Computed values

When Sn4TeSe3 (Pm) is calculated with r2SCAN+rVV10, the tellurium electric field gradient (V_zz) is -9.62 ×10²¹ V/m² and the quadrupole asymmetry parameter for tellurium is 0.91.
We ran r²SCAN on AlPdLaSi2 (I-4m2, tetragonal) and found that its silicon electric field gradient (V_zz) is 2.67 ×10²¹ V/m² and its quadrupole asymmetry parameter for silicon is 0.35.
When GaMn5Ti6 (Immm, orthorhombic) is calculated with r²SCAN, the gallium electric field gradient (V_zz) is 0.45 ×10²¹ V/m², the quadrupole asymmetry parameter for gallium is 0.54, the Ga NQCC (absolute value) is 1.87 MHz and the frequency of the uppermost Ga NQR line is 0.978 MHz.
When AuCuSe2 (C2/m, monoclinic) is calculated with r2SCAN+rVV10, the copper electric field gradient (V_zz) is -1.49 ×10²¹ V/m², the quadrupole asymmetry parameter for copper is 0.87, the Cu NQCC (absolute value) is 7.93 MHz, the frequency of the uppermost Cu NQR line is 4.44 MHz, the selenium electric field gradient (V_zz) is 12.3 ×10²¹ V/m² and the quadrupole asymmetry parameter for selenium is 0.13.
When Zn3Y2Si (Pmm2, orthorhombic) is calculated with r²SCAN, the silicon electric field gradient (V_zz) is -1.48 ×10²¹ V/m² and the quadrupole asymmetry parameter for silicon is 0.16.
When AgBiSe2 (silver bismuth diselenide) (R-3m, rhombohedral) is calculated with r2SCAN+rVV10, the silver electric field gradient (V_zz) is -19.8 ×10²¹ V/m², the quadrupole asymmetry parameter for silver is 0.00, the bismuth electric field gradient (V_zz) is 2.16 ×10²¹ V/m², the quadrupole asymmetry parameter for bismuth is 0.00, the Bi NQCC (absolute value) is 22.0 MHz and the frequency of the uppermost Bi NQR line is 3.67 MHz.
We ran r²SCAN on Sn3InMg4Sr2 (P-4m2, tetragonal) and found that its strontium electric field gradient (V_zz) is 2.42 ×10²¹ V/m², its quadrupole asymmetry parameter for strontium is 0.34, its Sr NQCC (absolute value) is 17.8 MHz, its frequency of the uppermost Sr NQR line is 2.94 MHz, its indium electric field gradient (V_zz) is -16.8 ×10²¹ V/m² and its quadrupole asymmetry parameter for indium is 0.00.
We ran r²SCAN on Sn3Y7C2 (I4/mmm, tetragonal) and found that its carbon electric field gradient (V_zz) is 0.50 ×10²¹ V/m² and its quadrupole asymmetry parameter for carbon is 0.00.
When MnBi2Tl3Se6 (C2/m, monoclinic) is calculated with r2SCAN+rVV10, the bismuth electric field gradient (V_zz) is 0.51 ×10²¹ V/m², the quadrupole asymmetry parameter for bismuth is 0.07, the Bi NQCC (absolute value) is 5.24 MHz, the frequency of the uppermost Bi NQR line is 0.873 MHz, the manganese electric field gradient (V_zz) is 0.58 ×10²¹ V/m² and the quadrupole asymmetry parameter for manganese is 0.07.
When NpLaNa2S4 (P2/m, monoclinic) is calculated with r²SCAN, the lanthanum electric field gradient (V_zz) is 5.07 ×10²¹ V/m², the quadrupole asymmetry parameter for lanthanum is 0.20, the La NQCC (absolute value) is 25.2 MHz and the frequency of the uppermost La NQR line is 5.39 MHz.
We ran r²SCAN on MnFeCo2 (P4/mmm) and found that its cobalt electric field gradient (V_zz) is -0.60 ×10²¹ V/m², its quadrupole asymmetry parameter for cobalt is 0.44, its Co NQCC (absolute value) is 6.11 MHz and its frequency of the uppermost Co NQR line is 1.28 MHz.
When GeO2 (germanium(IV) oxide) (Pna2_1, orthorhombic) is calculated with r²SCAN, the germanium electric field gradient (V_zz) is -1.43 ×10²¹ V/m², the quadrupole asymmetry parameter for germanium is 0.97, the Ge NQCC (absolute value) is 6.77 MHz and the frequency of the uppermost Ge NQR line is 1.04 MHz.
When Al5PtSc (P4/mmm, tetragonal) is calculated with r²SCAN, the scandium electric field gradient (V_zz) is -0.06 ×10²¹ V/m², the quadrupole asymmetry parameter for scandium is 0.00, the Sc NQCC (absolute value) is 0.311 MHz and the frequency of the uppermost Sc NQR line is 0.067 MHz.
We ran r²SCAN on Sr2ZnGa4Al3 (P-4m2) and found that its strontium electric field gradient (V_zz) is 1.98 ×10²¹ V/m², its quadrupole asymmetry parameter for strontium is 0.28, its Sr NQCC (absolute value) is 14.6 MHz, its frequency of the uppermost Sr NQR line is 2.42 MHz, its zinc electric field gradient (V_zz) is -2.97 ×10²¹ V/m² and its quadrupole asymmetry parameter for zinc is 0.00.
We ran r²SCAN on Nb4NiS8 (P6_3/mmc, hexagonal) and found that its nickel electric field gradient (V_zz) is -0.40 ×10²¹ V/m², its quadrupole asymmetry parameter for nickel is 0.00, its Ni NQCC (absolute value) is 1.56 MHz and its frequency of the uppermost Ni NQR line is 0.781 MHz.
When C19H13N (C2/c, monoclinic) is calculated with r2SCAN+rVV10, the nitrogen electric field gradient (V_zz) is -9.88 ×10²¹ V/m², the quadrupole asymmetry parameter for nitrogen is 0.33, the N NQCC (absolute value) is 4.89 MHz and the frequency of the uppermost N NQR line is 4.07 MHz.
When Pt4VCa2Ge3 (P-4m2, tetragonal) is calculated with r²SCAN, the calcium electric field gradient (V_zz) is 0.99 ×10²¹ V/m², the quadrupole asymmetry parameter for calcium is 0.94, the Ca NQCC (absolute value) is 0.981 MHz, the frequency of the uppermost Ca NQR line is 0.190 MHz, the vanadium electric field gradient (V_zz) is 1.57 ×10²¹ V/m² and the quadrupole asymmetry parameter for vanadium is 0.95.
When InMn8V3 (P3m1, trigonal) is calculated with r²SCAN, the indium electric field gradient (V_zz) is -3.60 ×10²¹ V/m², the quadrupole asymmetry parameter for indium is 0.62, the In NQCC (absolute value) is 67.3 MHz and the frequency of the uppermost In NQR line is 10.9 MHz.
We ran r²SCAN on WMo6Cr (P4/mmm) and found that its chromium electric field gradient (V_zz) is 0.16 ×10²¹ V/m², its quadrupole asymmetry parameter for chromium is 0.00, its Cr NQCC (absolute value) is 0.589 MHz and its frequency of the uppermost Cr NQR line is 0.294 MHz.
We ran r²SCAN on CuLuCaSeS2 (Cmcm, orthorhombic) and found that its calcium electric field gradient (V_zz) is -1.48 ×10²¹ V/m², its quadrupole asymmetry parameter for calcium is 0.74, its Ca NQCC (absolute value) is 1.46 MHz, its frequency of the uppermost Ca NQR line is 0.294 MHz, its lutetium electric field gradient (V_zz) is 8.28 ×10²¹ V/m² and its quadrupole asymmetry parameter for lutetium is 0.33.
We ran r2SCAN+rVV10 on NiCeCsS3 (Cmcm, orthorhombic) and found that its cesium electric field gradient (V_zz) is 6.77 ×10²¹ V/m², its quadrupole asymmetry parameter for cesium is 0.61, its Cs NQCC (absolute value) is 0.561 MHz, its frequency of the uppermost Cs NQR line is 0.116 MHz, its nickel electric field gradient (V_zz) is -14.1 ×10²¹ V/m² and its quadrupole asymmetry parameter for nickel is 0.88.
When InIr2Si2 (I4/mmm, tetragonal) is calculated with r²SCAN, the indium electric field gradient (V_zz) is 8.22 ×10²¹ V/m², the quadrupole asymmetry parameter for indium is 0.00, the In NQCC (absolute value) is 153 MHz, the frequency of the uppermost In NQR line is 25.6 MHz, the silicon electric field gradient (V_zz) is -2.18 ×10²¹ V/m² and the quadrupole asymmetry parameter for silicon is 0.00.
We ran r²SCAN on ordered AgGa0.5Al0.5O2 (P-3m1, trigonal) and found that its aluminum electric field gradient (V_zz) is 1.31 ×10²¹ V/m², its quadrupole asymmetry parameter for aluminum is 0.00, its Al NQCC (absolute value) is 4.64 MHz and its frequency of the uppermost Al NQR line is 1.39 MHz.
We ran r²SCAN on ZnCuHf2 (Amm2, orthorhombic) and found that its copper electric field gradient (V_zz) is 6.08 ×10²¹ V/m², its quadrupole asymmetry parameter for copper is 0.08, its Cu NQCC (absolute value) is 32.4 MHz, its frequency of the uppermost Cu NQR line is 16.2 MHz, its zinc electric field gradient (V_zz) is 7.43 ×10²¹ V/m² and its quadrupole asymmetry parameter for zinc is 0.05.